| compound | symmetry | system | functional | remark | result |
|---|---|---|---|---|---|
| [Ru(C₃H₂O₄)(H₂O)₄]+ in water | - | octahedral, doublet, ligand bound by 2 carboxyl O; ligand, in any protonation state: malonate | B3LYP-D4/C-PCM with no outer waters | - | shortest Ru–O bond distance to the ligand's carboxyl O 1.970 Å; longest bond distance between Ru and a carboxyl O of the ligand 2.023 Å; shortest Ru–O(water) distance 2.045 Å; largest Ru–Ow bond distance 2.125 Å |
| Ru_6 cluster adsorbed on a freestanding MoS₂ monolayer with a top-side S vacancy concentration of 1/16 | - | not reacted with the substrate | DFT-PBEsol | the same calculation in r2SCAN+rVV10 missed its lab check; the flat form isn't level | energy of the heaped or upright form less the flat-lying form -1.23 eV |
| pristine molybdenum (110) substrate | - | surface Mo atom (bonded to H and 10 Mo; level with the adsorbate-free surface's top heavy atom; one of 6 alike) beside reacted PH3 (split into P (on Mo) and 3 × H (on Mo)), surface coverage 0.89 nm⁻² | r2SCAN on r2SCAN+rVV10 geometries | other products may be lower | ground-state q_Bader(Mo) 0.07 e; q_Bader(Mo) with the core hole (hole charge included) -0.36 e; difference between the highest and lowest initial-state Mo 3d5/2 shifts of like atoms 0.09 eV |
| gas-phase DEA reaction W(CF₃)Cl₅ + e⁻ → W(CF₃)Cl₄⁻ + Cl | - | - | ωB97M-V//ωB97X-D3(BJ) | not checked against measurements; far from the other functionals | Eth (thermochemical, 0 K) -1.88 eV |
| an adlayer of CH3O on Sc/Si-terminated ScSi(010) (axes c < a < b) | - | 1.16 nm² cell | RPBE//rev-vdW-DF2 | not checked against measurements | adlayer formation energy per adsorbate at 0.9 nm⁻², from CH₄(g), H₂O(g) and H₂(g) -0.10 eV; adlayer formation energy per adsorbate at 2.6 nm⁻², from CH₄(g), H₂O(g) and H₂(g) -0.06 eV |
| slab model of the monoclinic Hf₀.₅Zr₀.₅O₂ (010) surface (P21/c, free-standing, 6 cation layers) | - | layered Hf/Zr ordering, 4 adsorbed H₂O per face, 27 Å² surface cell | r2SCAN+rVV10 | not checked against measurements; some molecules are loosely bound and turn easily; sensitive to the arrangement of H | mean Bader charge of H2O bound to no cations (at the face with the higher vacuum level) 0.00 e |
| gas-phase reaction Cr(CO)6 → Cr(CO)5 + CO | - | - | ωB97M(2)//PBE0-D3(BJ) | this method missed its lab check | BDE at 298 K 188.8 kJ mol⁻¹ |
| pair of neutral Kr and Rh atoms in vacuum | - | lowest-energy state found, separate α and β spatial orbitals | scalar-relativistic r2SCAN | spin-contaminated, so the true ground state's may differ | net number of unpaired electrons at 0.35 Å 1 |
| CCl₃ + F⁺ + 2e⁻ channel in the electron ionization of gas-phase CFCl₃ | - | - | r2SCAN-D4//ωB97X-D3(BJ) | - | Eth (thermochemical, 0 K) 21.87 eV |
| cubic copper | No. 225 | migration of the phosphorus interstitial | PBEsol + harmonic transition-state theory on rescaled r2SCAN geometries and vibrations | not checked against measurements; most of the impurity would be trapped at vacancies, so a measured diffusivity would be lower | log10 of the diffusion coefficient in m²/s at 100 °C -15.5; log10 of the diffusion coefficient in m²/s at 400 °C -11.7; log10 of the diffusion coefficient in m²/s at 800 °C -10.0; Arrhenius activation energy Ea of diffusion at 400 °C 0.62 eV; log₁₀[D₀/(m² s⁻¹)] at 400 °C -7.0 |
| amorphous mixed oxide of indium, gallium and zinc in the atomic proportions 4:2:3 | - | Zn atom (bonded to 4 O; 3.30 Å from the defect) at an O vacancy holding one H (charge -1; as H on metal; the missing O was bonded to 3 In; nearest metals In at 1.4 Å, In at 2.1 Å, In at 2.3 Å, Zn at 2.9 Å and Zn at 3.3 Å) | DFT-r2SCAN | not checked against measurements; a learned potential made the glass; it may ionize in a larger cell; metals trap two of the electrons, and in HSE06 such forms are almost never as stable as charge +1; without the cell's charged background, about 0.2 eV higher per unit of positive charge; with the core hole its sign may differ | Zn 1s BE shift (initial state only) vs. mean Zn BE of the defect-free film 0.25 eV; defect-induced initial-state shift in the Zn 1s binding energy of the same atom -0.02 eV |
| amorphous InGaZnO4 of low density (5.24 g/cm³) | - | O atom (bonded to 2 Ga and 1 Zn; 2.75 Å from the defect) at an O vacancy holding two H (charge +2; as one H on metal and a hydroxyl; the missing O was bonded to 2 Ga and 1 Zn; nearest metals Ga at 1.8 Å, Zn at 2.0 Å, Ga at 2.7 Å, Zn at 3.1 Å and Zn at 3.6 Å) | DFT-r2SCAN | not checked against measurements; a learned potential made the glass; without the cell's charged background, about 0.2 eV higher per unit of positive charge; with the core hole its sign may differ | O 1s BE shift (initial state only) vs. mean O BE of the defect-free film 0.06 eV; defect-induced initial-state shift in the O 1s binding energy of the same atom 0.07 eV |
| Li/Nb co-substituted wurtzite GaN with cation-site fractions of 4.17% Li and 4.17% Nb | - | no applied stress, one SQS realization with cell contents Ga₄₄Li₂Nb₂N₄₈ | DFT-PBEsol | not checked against measurements | longitudinal sound velocity v33^D 7.62 km/s |
| NH₃* + I* → NH₂* + HI* on RhAl(110) (Al/Rh termination) | - | - | r2SCAN+rVV10//rev-vdW-DF2 | the same calculation in rev-vdW-DF2 missed its lab check | reaction barrier referenced to the separately adsorbed reactants 1.90 eV |
| wurtzite AlN with Gd on 4.17% of the cation sites | - | stress-free, one quasi-random Al46Gd2N48 cell, uniform polarization reversal through the layered hexagonal structure | DFT-PBEsol | the same calculation in r2SCAN+rVV10 missed its lab check; real films switch at far lower fields | intrinsic Ec from the steepest slope of the path (forward) 26.3 MV/cm; theoretical intrinsic coercivity from the steepest slope of the polarization-reversal path, backward 26.8 MV/cm |
| bare, unpassivated (001) surface of the C54 polymorph of TiSi₂ | - | surface Si atom (bonded to 2 Si and 3 Ti, and to O of the adsorbate; 0.1 Å above the adsorbate-free surface's top heavy atom) beside reacted N2O (split into N2 (on Ti) and O (on Si and Ti)), surface coverage 0.64 nm⁻² | r2SCAN ΔSCF on r2SCAN+rVV10 geometries | its lab check passed, but had no case like this; the thin slab distorts; the surface is metastable, as it has a lower form; other products may be lower | silicon 2p3/2 electron binding energy below the Fermi level after calibration against a single experimental peak 99.77 eV; silicon 2p3/2 core-electron binding energy shift (ΔCEBE) from the same level in the substrate 0.80 eV; initial-state component of the Si 2p3/2 binding energy shift with respect to the substrate line 0.70 eV; final-state contribution to the Si 2p3/2 core-level shift relative to the substrate peak 0.10 eV |